BLYP+D3(BJ) predicts that monoclinic ordered AlSb₀.₄P₀.₂As₀.₄ (space group Cm, #8) (remark: doubtful: it includes the strain energy of another functional's geometry) has an alloy formation enthalpy from the Imm2 parent compounds Al₅P₃As₂ and Al₅Sb₃As₂ of 20.49 meV/atom.